First-principles data

methylated amorphous SiO₂ with 2.8 Si-CH₃/nm² and 1.4 OH/nm² (model of SiOCH), reaction O-H* + Ru(tmm)(CO)3 → O-Ru(CO)3(tmm·H)* (Ru(tmm)(CO)3 = tricarbonyl(trimethylenemethane)ruthenium) at a full inhibitor layer of (dimethylamino)trimethylsilane (bound by SiMe3(NMe2) + H* → SiC3H9* + C2H7N; 0.7 per nm²), supercell area of 1.45 nm² by r2SCAN+rVV10 (remark: not checked against measurements; one patch of a glass that a learned potential made; the slab may have a lower form) -> ETS − E(separated reactants) 1.28 eV, reaction barrier from the adsorbed state 1.83 eV, shift of the transition-state energy by the inhibitor, inhibited less uninhibited surface, each at its best site 0.83 eV, ΔEr for forming the adsorbed products from the non-interacting reactants 0.30 eV
clean Ru(0001) surface, reaction SiH2(NEt2)2 → C8H21N2Si* + H* (by C-H scission; SiH2(NEt2)2 = bis(diethylamino)silane), supercell area of 1.57 nm² by RPBE//r2SCAN+rVV10 (remark: r2SCAN+rVV10 missed its lab check on barriers; a lower path may exist; other bonds change too) -> ETS − E(separated reactants) -0.51 eV, largest Ea from a path minimum 0.76 eV